Calculated properties

- GaBP2 [R3m, #160]: DFT (r2SCAN) formation enthalpy -0.23 eV/atom